{"compound": "silylated SiO2 (α-cristobalite, (101) face) with 2.4 –OSi(CH₃)₃ and 2.4 residual OH per nm²", "system": "F atom (bonded to Si of the surface) of reacted F2 (split into F (on Si) and CH3F (with CH3 from the slab, with no bond to the surface)), adsorbate coverage of 0.61 per nm²", "method": "PBEsol ΔSCF on r2SCAN+rVV10 geometries", "remark": "its lab check passed, but had no case like this; one of several forms of this termination; other products may be lower", "core-level F 1s binding energy (from the vacuum level of the adsorbate-free surface, calibrated to one measured line) [eV]": 691.19}
{"compound": "clean m-HfO2(-111)", "system": "F atom (bonded to Hf of the surface) of reacted ClF3 (split into ClF (on O) and 2 × F (on Hf)), adsorbate coverage of 0.76 per nm²", "method": "r2SCAN ΔSCF on r2SCAN+rVV10 geometries", "remark": "its lab check passed, but had no case like this; other products may be lower", "core-level F 1s binding energy (from the vacuum level of the adsorbate-free surface, calibrated to one measured line) [eV]": 689.78}
{"compound": "fluorinated α-Al2O3(0001), with 5.1 terminal F and 5.1 bridging F per nm²", "system": "surface F atom (bonded to Al; level with the surface's top heavy atom; one of 7 alike)", "method": "PBEsol ΔSCF on r2SCAN+rVV10 geometries", "remark": "its lab check passed, but had no case like this", "core-level F 1s binding energy (from the vacuum level, calibrated to one measured line) [eV]": 692.58}